Compound & Symmetry & System & Method & Remark & Apparent Hall density at T = 295 K based on the magnitude of the average R$_H$ [×10²² cm⁻³] & Carrier Hall mobility normalised to a mean free path of 1 nm at 295 K [cm² V⁻¹ s⁻¹] \\
\hline
LuRu$_3$B$_2$ & P6/mmm & structure optimized with r2SCAN & PBEsol + Boltzmann transport with a constant mean free path & the same calculation in r2SCAN missed its lab check & 8.88 & 0.620 \\
ZrNiSi & Pnma & r2SCAN structure, axes b < a < c & HSE06 + Boltzmann transport with a constant mean free path & the same calculation in r2SCAN missed its lab check & 0.319 & 1.53 \\
SrAuCd & Pnma & crystal structure from r2SCAN, cell edges b, a, c in order of increasing length & r²SCAN + Boltzmann transport with a constant mean free path & this method missed its lab check & 5.86 & 0.568 \\
YPt$_2$Si & Pnma & r2SCAN-optimized geometry, lattice parameters a > b > c & LAK + Boltzmann transport with a constant mean free path & the same calculation in r2SCAN missed its lab check & 1.34 & 1.96 \\
Ca$_3$Ag$_8$ & Im$\bar{3}$m & structure optimized with r2SCAN & r²SCAN + Boltzmann transport with a constant mean free path & this method missed its lab check; the bands' parts of the mean Hall coefficient nearly cancel, so unequal scattering could change even its sign & 1.70 & 1.79 \\
NiAs-type PtSb & - & structure optimized with r2SCAN & PBEsol + Boltzmann transport with a constant mean free path & the same calculation in r2SCAN missed its lab check & 4.70 & 1.28 \\
CaHg$_2$ & P6/mmm & structure optimized with r2SCAN & PBEsol + Boltzmann transport with a constant mean free path & the same calculation in r2SCAN missed its lab check & 2.50 & 1.63 \\
Ta$_2$Si (ditantalum silicide) & I4/mcm & structure optimized with r2SCAN & HSE06 + Boltzmann transport with a constant mean free path & the same calculation in r2SCAN missed its lab check & 5.77 & 0.655 \\